Computed values

Within r2SCAN meta-GGA, MnFeCo2Al3 intermetallic (space group I4mm, tetragonal) is found to have a density of 6.20 g/cm³, a cohesive energy of 4.37 eV/atom and a states at Fermi level of 0.409 per eV per atom.
Within r2SCAN meta-GGA, MnPdAl intermetallic (space group P63/mmc, hexagonal) is found to have a density of 7.04 g/cm³, an energy above competing phases of 8 meV/atom, a cohesive energy of 4.25 eV/atom and a states at Fermi level of 0.33 per eV per atom.
Within r2SCAN meta-GGA, CsMgF3 (cesium magnesium fluoride) (space group Pm-3m, cubic) is found to have a density of 4.82 g/cm³, an energy above competing phases of 48 meV/atom and a cohesive energy of 4.46 eV/atom.
Within r2SCAN meta-GGA, IrBiSb (iridium bismuth antimonide) (space group P21/c, monoclinic) is found to have a density of 12.19 g/cm³, an energy above competing phases of -17 meV/atom and a cohesive energy of 4.25 eV/atom.
Sc2WO5 (scandium tungsten oxide) (space group C2/m, monoclinic) was studied in r2SCAN meta-GGA, where its density equals 6.34 g/cm³, its energy above competing phases equals 86 meV/atom and its cohesive energy equals 6.91 eV/atom.
Ba2BiCoO5 (barium bismuth cobalt oxide) (space group Ima2, orthorhombic) was studied in r2SCAN+U, where its density equals 6.83 g/cm³ and its energy above competing phases equals 22 meV/atom.
Co5AlSi2 (cobalt aluminum silicide) (space group Pbam, orthorhombic) was studied in r2SCAN meta-GGA, where its density equals 7.35 g/cm³, its energy above competing phases equals 81 meV/atom, its cohesive energy equals 4.87 eV/atom and its states at Fermi level equals 0.59 per eV per atom.
Within r2SCAN+U, Mn2F7 (manganese fluoride) (space group Cmmm, orthorhombic) is found to have a density of 3.55 g/cm³ and an energy above competing phases of 12 meV/atom.
Within r2SCAN+rVV10, Pt2Sn intermetallic (space group I4/mmm, tetragonal) is found to have a density of 14.79 g/cm³, a cohesive energy of 5.63 eV/atom and a states at Fermi level of 0.33 per eV per atom.
Within r2SCAN meta-GGA, NiPd9Sn2 intermetallic (space group P-3m1, trigonal) is found to have a density of 11.23 g/cm³, an energy above competing phases of 41 meV/atom, a cohesive energy of 4.31 eV/atom and a states at Fermi level of 0.59 per eV per atom.
Within r2SCAN meta-GGA, CoSi (cobalt silicide) (space group Pnma, orthorhombic) is found to have a density of 6.29 g/cm³, an energy above competing phases of 53 meV/atom and a cohesive energy of 5.12 eV/atom. In experiments on CoSi (P213), the density is 6.582 g/cm³ (X-ray).
MgInSiN3 (space group P21, monoclinic) was studied in r2SCAN meta-GGA, where its density equals 4.80 g/cm³, its energy above competing phases equals 25 meV/atom and its cohesive energy equals 4.78 eV/atom.
Within r2SCAN+rVV10, alpha-MnS (space group Fm-3m, cubic) is found to have a density of 4.24 g/cm³ and a cohesive energy of 4.36 eV/atom. Measurements on it find a density of 4.07 g/cm³ (halite type) and a cohesive energy of 773 kJ/mol (heats of formation).
Within r2SCAN meta-GGA, CaAl2TaS6 (calcium aluminum tantalum sulfide) (space group P1, triclinic) is found to have a density of 3.42 g/cm³, an energy above competing phases of 56 meV/atom, a cohesive energy of 4.95 eV/atom and a states at Fermi level of 0.23 per eV per atom.
CaBiFeB2O7 (space group Cmm2) was studied in r2SCAN meta-GGA, where its density equals 5.44 g/cm³ and its cohesive energy equals 5.74 eV/atom.
Cr2VO5 (chromium vanadium oxide) (space group Cm, monoclinic) was studied in r2SCAN+U, where its density equals 4.47 g/cm³ and its energy above competing phases equals 231 meV/atom.
GeRu2O7 (space group C2/c, monoclinic) was studied in r2SCAN+U, where its density equals 6.29 g/cm³ and its energy above competing phases equals 78 meV/atom.
Within r2SCAN meta-GGA, AgZrO3 (silver zirconium oxide) (space group P21, monoclinic) is found to have a density of 6.58 g/cm³, a cohesive energy of 5.69 eV/atom and a states at Fermi level of 0.026 per eV per atom.
Within r2SCAN+rVV10, CoNi2P (cobalt nickel phosphide) (space group P63cm, hexagonal) is found to have a density of 8.16 g/cm³, an energy above competing phases of 83 meV/atom, a cohesive energy of 4.93 eV/atom and a states at Fermi level of 0.55 per eV per atom.
Ca2MgO3 (calcium magnesium oxide) (space group P2/m, monoclinic) was studied in r2SCAN meta-GGA, where its density equals 3.21 g/cm³, its energy above competing phases equals 92 meV/atom and its cohesive energy equals 5.44 eV/atom.
CaCoCrVSe6 (space group Cm, monoclinic) was studied in r2SCAN meta-GGA, where its density equals 5.28 g/cm³, its energy above competing phases equals 77 meV/atom, its cohesive energy equals 3.97 eV/atom and its states at Fermi level equals 0.25 per eV per atom.
YbGeN2 (space group I-42d, tetragonal) was studied in r2SCAN+rVV10, where its density equals 8.74 g/cm³, its energy above competing phases equals 99 meV/atom and its cohesive energy equals 4.81 eV/atom.
Within r2SCAN+rVV10, Be2CON2 (space group P63mc, hexagonal) is found to have a density of 3.17 g/cm³, an energy above competing phases of 256 meV/atom and a cohesive energy of 5.84 eV/atom.
VWN3 (space group C2/c) was studied in r2SCAN meta-GGA, where its density equals 9.04 g/cm³, its energy above competing phases equals 155 meV/atom, its cohesive energy equals 6.07 eV/atom and its states at Fermi level equals 0.33 per eV per atom.
Within r2SCAN meta-GGA, Mo9Mn3C4 (molybdenum manganese carbide) (space group P63/mmc, hexagonal) is found to have a density of 8.49 g/cm³, an energy above competing phases of 159 meV/atom, a cohesive energy of 5.62 eV/atom and a states at Fermi level of 0.57 per eV per atom.
TaCoSi2 (tantalum cobalt silicide) (space group Immm, orthorhombic) was studied in r2SCAN meta-GGA, where its density equals 9.57 g/cm³, its energy above competing phases equals 42 meV/atom, its cohesive energy equals 6.02 eV/atom and its states at Fermi level equals 0.55 per eV per atom.
ZrV2O6 (zirconium vanadium oxide) (space group Pbca, orthorhombic) was studied in r2SCAN+U, where its density equals 5.07 g/cm³ and its energy above competing phases equals 30 meV/atom.
Within r2SCAN meta-GGA, Sr4CoN3 (strontium cobalt nitride) (space group C2/m, monoclinic) is found to have a density of 4.32 g/cm³, an energy above competing phases of 78 meV/atom, a cohesive energy of 3.89 eV/atom and a states at Fermi level of 0.19 per eV per atom.
La2PdS5 (lanthanum palladium sulfide) (space group I4/mmm, tetragonal) was studied in r2SCAN+rVV10, where its density equals 5.33 g/cm³, its energy above competing phases equals 321 meV/atom, its cohesive energy equals 4.97 eV/atom and its states at Fermi level equals 0.50 per eV per atom.
AgFe5O8 (silver iron oxide) (space group P4332, cubic) was studied in r2SCAN+U, where its density equals 5.51 g/cm³ and its energy above competing phases equals 64 meV/atom.
CuMoS2 (copper molybdenum sulfide) (space group Pc, monoclinic) was studied in r2SCAN+rVV10, where its density equals 5.64 g/cm³, its energy above competing phases equals 183 meV/atom, its cohesive energy equals 4.63 eV/atom and its states at Fermi level equals 0.26 per eV per atom.
Within r2SCAN meta-GGA, AgPd2S3 (space group P-3m1) is found to have a density of 6.25 g/cm³ and an energy above competing phases of 31 meV/atom.